Computed values

Task: estimate the LDA result for m-Hf0.5Zr0.5O2 (space group P21/c) with substitutional Nb at 12.5% of cation sites and N at 6.25% of anion sites (σ = 0, single SQS configuration, Hf14Zr14Nb4O60N4) (remark: not checked against measurements).
Answer: computed electronic band gap (counting any defect levels) 2.77 eV